Simulation summary

Calculations on Mo4Mn3 (space group P6/mmm) with r2SCAN yield a λ at the reflectance dip of 410 nm and a dip reflectivity R_dip of 55 %. With r2SCAN, we obtain for CaScSn (space group P4/nmm) a λ at the reflectance dip of 580 nm and a dip reflectivity R_dip of 42 %.